First-principles data

NiAuSn8 (space group C222), (010) surface, 5.7 Å film
functional: PET-OMat-S (machine-learned potential)
E_surf: 0.3 J m⁻²

A-type yttrium sesquioxide (11-20) surface, 7.3 Å thin film
functional: GGA-PBE
E_surf: 1.3 J m⁻²
expt.: Y2O3 (cubic, Ia-3): mean surface energy 1.66 J/m² (surface enthalpy)

CrB₄ (chromium tetraboride) (space group Pnnm, orthorhombic), (010) facet, 10.9 Å thin film
functional: PET-OMat-S (machine-learned potential)
E_surf: 4.0 J m⁻²

Ca₃H₂I₄ (100) surface (space group I4/mmm, tetragonal), 8.9 Å thin film
functional: MACE-MPA-0+D3(BJ) (machine-learned potential)
E_surf: 0.3 J m⁻²

SbAs (antimony arsenide) (space group R3m, rhombohedral), (11-20) facet, 18.3 Å thin film
functional: GGA-PBEsol
E_surf: 0.6 J m⁻²

TaAl (11-20) surface (space group P-6m2, hexagonal), 7.3 Å thin film
functional: GGA-PBE
E_surf: 2.1 J m⁻²

CoNi₂Al₃ (10-10) surface (space group P-3m1, trigonal), 7.0 Å thin film
functional: LDA
remark: doubtful: it includes the strain energy of another functional's geometry
E_surf: 2.3 J m⁻²

Ni₂Cu₃ (001) surface (space group C2/m, monoclinic), 4.0 Å thin film
functional: r²SCAN
remark: doubtful: it includes the strain energy of another functional's geometry
E_surf: 2.5 J m⁻²